First-principles data

We ran r²SCAN+SOC on Sn substituting for As in Ti2As (Pnma) (1 in 8) and found that its substitution energy is 2.3 eV.
We ran PBEsol+D3(BJ) on Si incorporated on the Sb sublattice (SiSb) (site 2 of 3) in ordered InAs0.4Sb0.6 (Cm) (1-in-9 replacement) (remark: doubtful: it includes the strain energy of another functional's geometry) and found that its substitution energy is 0.8 eV.
We ran HSE06 hybrid DFT on Na incorporated on the K sublattice (NaK) in CsKZnSn (Amm2) (1-in-8 replacement) (remark: doubtful: it includes the strain energy of another functional's geometry) and found that its substitution energy is 0.3 eV.
When Hf incorporated on the Ta sublattice (HfTa) in trirutile ZnTa2O6 (1-in-8 replacement) is calculated with r2SCAN meta-GGA (remark: doubtful), the substitution energy is 1.0 eV.
We ran MACE-MPA-0 (machine-learned potential) on Mg incorporated on the In sublattice (MgIn) (site 3 of 5) in In5Al2P7 (P1) (1-in-10 replacement) and found that its substitution energy is -0.5 eV.
When Au incorporated on the Ge sublattice (AuGe) in orthorhombic Cu2GeSe3 (1-in-5 replacement) is calculated with r2SCAN meta-GGA, the substitution energy is 0.9 eV.
When Ba substituting for Sr in SrNi2Si2N (I4/mmm) (1 in 5) is calculated with PET-OMAD-S (machine-learned potential), the substitution energy is 0.5 eV.
We ran r²SCAN+rVV10 on Ta incorporated on the Ti sublattice (TaTi) in β-Al2TiO5 (Cmcm) (1-in-6 replacement) and found that its substitution energy is 1.9 eV.
We ran HSE06 hybrid DFT on O substituting for C in Nb2C (P-3m1) (1 in 9) and found that its substitution energy is -1.6 eV.
When Pb incorporated on the Ga sublattice (PbGa) in BaZn3Ga4 (P4/mmm) (1-in-16 replacement) is calculated with DFT-LDA (remark: doubtful: it includes the strain energy of another functional's geometry), the substitution energy is 0.4 eV.
We ran r2SCAN meta-GGA on Au substituting for Pd (site 1 of 3) in Ca6Pd5 (C2/m) (1 in 15) and found that its substitution energy is -0.4 eV.
We ran HSE06 hybrid DFT on Te incorporated on the P sublattice (TeP) (site 2 of 4) in InAl5P4Sb2 (P1) (1-in-12 replacement) (remark: doubtful: it includes the strain energy of another functional's geometry) and found that its substitution energy is 1.3 eV.
We ran DFT (PBEsol) on Hf incorporated on the Zr sublattice (HfZr) in ZrNbSi2As2 (P4mm) (1-in-4 replacement) and found that its substitution energy is 0.2 eV.
When As substituting for Se (site 6 of 7) in Sn3GeSSe7 (P3m1) (1 in 21) is calculated with rev-vdW-DF2 (remark: doubtful: it relaxed to a cell whose proportions differ from the given one's by over 8%), the substitution energy is 1.4 eV.
When As incorporated on the S sublattice (AsS) in Ag2MnGeS4 (I-4) (1-in-16 replacement) is calculated with r²SCAN+rVV10, the substitution energy is 1.8 eV.
When Cd incorporated on the Ga sublattice (CdGa) (site 2 of 3) in ordered In0.5Ga0.5N (Pm) (1-in-6 replacement) is calculated with PBEsol+D3(BJ) (remark: doubtful: it includes the strain energy of another functional's geometry), the substitution energy is 3.3 eV.
We ran MS-B86bl on Ru incorporated on the Si sublattice (RuSi) in orthorhombic SiS2 (1-in-16 replacement) (remark: doubtful: it includes the strain energy of another functional's geometry) and found that its substitution energy is 3.1 eV.
When Sn incorporated on the Pd sublattice (SnPd) in CsCl-type PdIn (1-in-16 replacement) is calculated with r2SCAN meta-GGA, the substitution energy is 2.6 eV.
We ran PET-OMat-S (machine-learned potential) on P incorporated on the Sb sublattice (PSb) in Au7AgIn2Sb2 (C2/m) (1-in-4 replacement) and found that its substitution energy is 1.0 eV.
We ran r2SCAN meta-GGA on P substituting for Sn (next to 3 Ge and 1 Si) in Sn2Ge7Si7 (Pm) (1 in 4) and found that its substitution energy is 0.1 eV.
When Ba incorporated on the Sr sublattice (BaSr) (4-fold site) in Sr3Mg2 (P4/mbm) (1-in-18 replacement) is calculated with PET-OMat-S (machine-learned potential), the substitution energy is 0.1 eV.
When Ti incorporated on the vanadium sublattice (Ti_{V}) in Mg2VNi9 (P4/mmm) (1-in-4 replacement) is calculated with GAM (remark: doubtful: it includes the strain energy of another functional's geometry), the substitution energy is -0.3 eV.
We ran SevenNet-0 (machine-learned potential) on Ni incorporated on the Ru sublattice (NiRu) (next to 8 Ru and 4 Ti) in TiTaRu6 (P4/mmm) (1-in-24 replacement) and found that its substitution energy is -0.1 eV.
When Ta incorporated on the Zr sublattice (TaZr) (site 2 of 3) in Zr2S3 (P-31c) (1-in-16 replacement) is calculated with HSE06 hybrid DFT (remark: doubtful: it includes the strain energy of another functional's geometry), the substitution energy is 2.1 eV.